Calculated properties

Within LAK on r2SCAN geometries, an O atom (neighbours Ga at 1.84 Å (which has 4 O), Ga at 1.90 Å (5 O), In at 2.11 Å (5 O); 2.9 Å from the defect) at an O vacancy (charge +2; the missing O was bonded to 2 Ga and 1 Zn; nearest metals Ga at 1.9 Å, Zn at 2.6 Å, Ga at 2.6 Å, Ga at 3.3 Å and Zn at 3.4 Å) in amorphous In-Ga-Zn oxide (In:Ga:Zn = 1:3:2) (remark: such values missed their lab check; a learned potential made the glass) is found to have a NQCC C_Q for ¹⁷O of 6.64 MHz and a quadrupole asymmetry parameter η of 0.14.

Within r²SCAN, a Zn atom (neighbours O at 1.95, 1.98 and 2.05 Å; H at 1.70 Å; nearest metal In at 3.03 Å; 1.7 Å from the defect) at an O vacancy holding one H (charge -1; as H on metal; the missing O was bonded to 1 In and 3 Zn; nearest metals Zn at 1.5 Å, Zn at 1.9 Å, In at 2.2 Å, Zn at 2.7 Å and Zn at 2.9 Å) in non-crystalline In-Zn oxide of metal composition In:Zn = 1:3 (remark: such values missed their lab check; a learned potential made the glass; it may ionize in a larger cell; metals trap two of the electrons, and in HSE06 such forms are almost never as stable as charge +1) is found to have a C_Q (e²qQ/h) of ⁶⁷Zn of 27.1 MHz and a quadrupole asymmetry parameter η of 0.17.

Ge-Si bond oxidation by H2O2(aq) (SiGe under native oxide, cluster model Ge(OSiH3)2(SiH3)-SiH3) (3 further explicit waters, etchant at 1 mol/L, multistep oxidation) was studied in r2SCAN-D4/SMD//B3LYP-D4 (remark: this method missed its lab check; ωB97M-V's barriers for Ge and SiGe are far above those from measured etch rates), where its free energy of activation ΔG_act (25 °C, max. rise from reactants or any prior minimum) equals 73.8 kJ/mol and its log10(k_Eyring/s⁻¹) per bond at 25 °C with 1 mol/L etchant equals -0.1.

A Ga atom (bonded to 1 H at 1.64 Å and 3 N at 1.94 to 1.97 Å; bonded to the added H; 0.9 Å into the GaN from the interface at the Ga face (0001) of GaN) at an O vacancy with added 2 H (charge 0; 0.7 Å into the amorphous Al2O3 from the interface at the Ga face (0001) of GaN) in a stack of Al2O3 on (0001) GaN was studied in PBEsol ΔSCF on HSE06 geometries (remark: atoms' shifts narrowly missed their lab check; one small model of the interface; the glass has partly ordered), where its Ga 2p XPS chemical shift relative to the average binding energy inside defect-free GaN equals 0.05 eV, its Ga 2p ΔBE (initial-state part, ref. mean BE inside GaN without the defect) equals 0.04 eV and its screening part of ΔBE(Ga 2p) vs. avg. BE inside defect-free GaN equals 0.01 eV.

Within r2SCAN+rVV10, a slab of Pca2_1 Hf0.5Zr0.5O2(111) in contact on both sides with the (111) surface of short-circuited platinum electrodes (6 cation planes thick, ordered alloy, fcc Pt strained to fit the film, abrupt single-domain model, polarization counted from cubic fluorite, polarized from bottom to top, with one O vacancy just above cation plane 4 from the bottom (by its place in the cubic fluorite), on a site that is fourfold in the bulk, one per 45 Å², neutral cell, planes counted from the interface that the polarization points away from) (remark: not checked against measurements; an electrode reconstructed) is found to have an out-of-plane polar off-centering of cations relative to anions in cation plane 1 of 0.03 Å, an out-of-plane polar off-centering of cations relative to anions in cation plane 2 of 0.09 Å, an out-of-plane polar off-centering of cations relative to anions in cation plane 3 of 0.10 Å, an out-of-plane polar off-centering of cations relative to anions in cation plane 4 of 0.10 Å, an out-of-plane polar off-centering of cations relative to anions in cation plane 5 of 0.34 Å and an out-of-plane polar off-centering of cations relative to anions in cation plane 6 of 0.40 Å.

The etch step (*Ge)(*GeH)GeCl2 → the surface without it + GeCl2(g) (GeCl2 leaving; once the site has reacted with 1 HCl) on (110) surface of germanium with every outermost atom terminated by a single hydrogen atom (1.36 nm² cell) was studied in HSE06-D3(BJ)//r2SCAN+rVV10 with a ωB97M-V cluster correction (remark: r2SCAN+rVV10 missed its lab check on desorption), where its reaction energy (products separated) equals 0.91 eV and its energy required to desorb the volatile reaction product equals 0.55 eV.

Within rev-vdW-DF2, the reaction AlH(CH3)Cl* → Al(CH3)Cl* + H* on Al/Cu-terminated η2-CuAl(001) (axes b < c < a) is found to have a breaking Al-H bond distance at the TS of 2.15 Å, a magnitude of the imaginary frequency at the transition state in the rigid-slab approximation of 313 1/cm and a ZPVE correction to the forward barrier height of -0.07 eV.

Within RPBE//rev-vdW-DF2, the reaction TiCpCl3* → TiCpCl2* + Cl* on Al-terminated Al3Ti(110) precovered with 2.9 CH3CH(CH2)CH3 per nm² (1.4 nm² cell) (remark: the program warned about an electronic state; the layer rearranges into a higher form than its reference, and a lower one may exist; the search may have missed a lower arrangement of the layer; the reactant is unbound in this method, so this means little) is found to have a forward barrier E_a,fwd, referenced to the adsorbed reactant of 1.23 eV.